Q: What does r2SCAN+rVV10 give for Y3O3ClF2 (space group P-3m1)?
A: The density ρ is 4.72 g/cm^3, the ΔE vs. competing phases is 41 meV atom⁻¹ and the crystal binding energy relative to isolated atoms is 6.71 eV atom⁻¹.

Q: What does r2SCAN+rVV10 give for InBF4 (space group Pnma)?
A: The density ρ is 3.78 g/cm^3, the ΔE vs. competing phases is -93 meV atom⁻¹ and the crystal binding energy relative to isolated atoms is 4.78 eV atom⁻¹.

Task: estimate the r2SCAN meta-GGA result for Ag3Mg (space group I4/mmm).
Answer: density ρ 8.28 g/cm^3, ΔE vs. competing phases -5 meV atom⁻¹, crystal binding energy relative to isolated atoms 2.71 eV atom⁻¹ and DOS at EF 0.27 per eV per atom

Q: What does HSEsol give for Sn13BiPTe13 (space group R3)?
A: The density ρ is 6.64 g/cm^3 and the ΔE vs. competing phases is 20 meV atom⁻¹.

Q: What does r2SCAN meta-GGA give for filled skutterudite Ru4LaAs12 (space group Im-3)?
A: The density ρ is 7.67 g/cm^3, the ΔE vs. competing phases is -20 meV atom⁻¹, the crystal binding energy relative to isolated atoms is 4.30 eV atom⁻¹ and the DOS at EF is 0.40 per eV per atom.

Q: What does r2SCAN+rVV10 give for In3Cd2Cu2LiSe8 (space group Pmm2)?
A: The density ρ is 5.42 g/cm^3, the ΔE vs. competing phases is 23 meV atom⁻¹ and the crystal binding energy relative to isolated atoms is 3.32 eV atom⁻¹.

Q: What does r2SCAN+U give for W8Nb8GaInCs6O48 (space group P1)?
A: The density ρ is 5.80 g/cm^3.

Task: estimate the r2SCAN meta-GGA result for Pt2Ir5Ni2 (space group P-3m1).
Answer: density ρ 19.56 g/cm^3, ΔE vs. competing phases 34 meV atom⁻¹, crystal binding energy relative to isolated atoms 6.28 eV atom⁻¹ and DOS at EF 0.82 per eV per atom

Q: What does r2SCAN meta-GGA give for PtBiSe (space group P213)?
A: The density ρ is 11.66 g/cm^3, the ΔE vs. competing phases is -22 meV atom⁻¹, the crystal binding energy relative to isolated atoms is 3.89 eV atom⁻¹ and the DOS at EF is 0.47 per eV per atom.

Task: estimate the r2SCAN meta-GGA result for ThZn4Y2O4S5 (space group P-4m2).
Answer: density ρ 5.24 g/cm^3, ΔE vs. competing phases 60 meV atom⁻¹ and crystal binding energy relative to isolated atoms 5.19 eV atom⁻¹

In the lab, SrO (Fm-3m) shows a density of 5.009 g/cm³ (rock salt, polycrystal) and a cohesive energy of 240 kcal/mol.
Q: What does r2SCAN+rVV10 give for rock-salt SrO (space group Fm-3m)?
A: The density ρ is 5.07 g/cm^3, the ΔE vs. competing phases is -847 meV atom⁻¹ and the crystal binding energy relative to isolated atoms is 5.44 eV atom⁻¹.

Experiment gives WO3 (monoclinic, P21/c) a density of 7.2 g/cm³.
Task: estimate the r2SCAN+U result for WO3 (space group P212121).
Answer: density ρ 5.71 g/cm^3

Task: estimate the r2SCAN meta-GGA result for Ga2SiO4 (space group Pna21).
Answer: density ρ 3.72 g/cm^3, ΔE vs. competing phases 141 meV atom⁻¹ and crystal binding energy relative to isolated atoms 5.27 eV atom⁻¹

Task: estimate the r2SCAN+rVV10 result for AgInC2O6 (space group P63/m).
Answer: density ρ 4.88 g/cm^3, ΔE vs. competing phases 5 meV atom⁻¹ and crystal binding energy relative to isolated atoms 5.24 eV atom⁻¹

Task: estimate the r2SCAN meta-GGA result for Al3Ni4Ge (space group Im-3m).
Answer: density ρ 6.84 g/cm^3, ΔE vs. competing phases 52 meV atom⁻¹, crystal binding energy relative to isolated atoms 4.67 eV atom⁻¹ and DOS at EF 0.34 per eV per atom

Task: estimate the r2SCAN meta-GGA result for Pb2Hf3C2 (space group R-3m).
Answer: density ρ 12.43 g/cm^3, ΔE vs. competing phases 89 meV atom⁻¹, crystal binding energy relative to isolated atoms 6.37 eV atom⁻¹ and DOS at EF 0.45 per eV per atom

Q: What does r2SCAN meta-GGA give for Au2ReMoNb2 (space group P4mm)?
A: The density ρ is 14.20 g/cm^3, the crystal binding energy relative to isolated atoms is 5.53 eV atom⁻¹ and the DOS at EF is 1.018 per eV per atom.

Q: What does r2SCAN+rVV10 give for KTa3O8 (space group Cmcm)?
A: The density ρ is 6.60 g/cm^3, the ΔE vs. competing phases is 72 meV atom⁻¹ and the crystal binding energy relative to isolated atoms is 7.08 eV atom⁻¹.

Task: estimate the r2SCAN meta-GGA result for Sc8B8N3Cl (space group R3m).
Answer: density ρ 3.87 g/cm^3, ΔE vs. competing phases 43 meV atom⁻¹, crystal binding energy relative to isolated atoms 6.20 eV atom⁻¹ and DOS at EF 0.30 per eV per atom

Task: estimate the r2SCAN meta-GGA result for Ta36Si17C18Sb (space group P-6m2).
Answer: density ρ 12.22 g/cm^3, crystal binding energy relative to isolated atoms 7.57 eV atom⁻¹ and DOS at EF 0.30 per eV per atom

Task: estimate the rev-vdW-DF2 result for Sn4Pt3CuTe4 (space group P1).
Answer: density ρ 9.61 g/cm^3, ΔE vs. competing phases 49 meV atom⁻¹ and DOS at EF 0.32 per eV per atom

Q: What does r2SCAN meta-GGA give for TiCrC2 (space group R-3m)?
A: The density ρ is 5.45 g/cm^3, the ΔE vs. competing phases is 66 meV atom⁻¹, the crystal binding energy relative to isolated atoms is 6.27 eV atom⁻¹ and the DOS at EF is 0.49 per eV per atom.

Q: What does r2SCAN meta-GGA give for WTl2O6 (space group P321)?
A: The density ρ is 9.56 g/cm^3, the ΔE vs. competing phases is 37 meV atom⁻¹ and the crystal binding energy relative to isolated atoms is 4.67 eV atom⁻¹.

Q: What does r2SCAN meta-GGA give for Al3Y8AsO19 (space group P21)?
A: The density ρ is 4.76 g/cm^3 and the crystal binding energy relative to isolated atoms is 6.73 eV atom⁻¹.

Q: What does r2SCAN meta-GGA give for PtRhNi2 (space group P4/mmm)?
A: The density ρ is 13.49 g/cm^3, the ΔE vs. competing phases is 25 meV atom⁻¹, the crystal binding energy relative to isolated atoms is 5.16 eV atom⁻¹ and the DOS at EF is 1.18 per eV per atom.

Experimentally, Zn2P2S6 (C2/m) has a density of 3.18 g/cm³ (monoclinic).
Task: estimate the r2SCAN+rVV10 result for Zn2P2S6 (space group C2/m).
Answer: density ρ 3.23 g/cm^3, ΔE vs. competing phases -3 meV atom⁻¹ and crystal binding energy relative to isolated atoms 3.42 eV atom⁻¹

Task: estimate the r2SCAN meta-GGA result for γ2-Al8Mn5.
Answer: density ρ 4.33 g/cm^3, ΔE vs. competing phases 107 meV atom⁻¹, crystal binding energy relative to isolated atoms 3.63 eV atom⁻¹ and DOS at EF 0.41 per eV per atom

Q: What does r2SCAN meta-GGA give for Ta2MgO6 (space group P321)?
A: The density ρ is 7.76 g/cm^3, the ΔE vs. competing phases is 36 meV atom⁻¹ and the crystal binding energy relative to isolated atoms is 6.93 eV atom⁻¹.

Task: estimate the r2SCAN+rVV10 result for YNaTe2 (space group R-3m).
Answer: density ρ 4.87 g/cm^3, ΔE vs. competing phases -111 meV atom⁻¹ and crystal binding energy relative to isolated atoms 4.19 eV atom⁻¹

Q: What does r2SCAN+rVV10 give for ZnLi2SiSe4 (space group I-42m)?
A: The density ρ is 3.98 g/cm^3, the ΔE vs. competing phases is 23 meV atom⁻¹ and the crystal binding energy relative to isolated atoms is 3.52 eV atom⁻¹.

Measurements on ZrNiSn (MgAgAs type, F-43m) find a density of 7.81 g/cm³ (X-ray density, X-ray powder diffraction).
Q: What does r2SCAN meta-GGA give for ZrNiSn (space group P-62m)?
A: The density ρ is 8.35 g/cm^3, the ΔE vs. competing phases is 201 meV atom⁻¹, the crystal binding energy relative to isolated atoms is 5.09 eV atom⁻¹ and the DOS at EF is 0.35 per eV per atom.

Q: What does r2SCAN+rVV10 give for Zn4N2ClF (space group I-42m)?
A: The density ρ is 4.98 g/cm^3, the ΔE vs. competing phases is 86 meV atom⁻¹ and the crystal binding energy relative to isolated atoms is 3.09 eV atom⁻¹.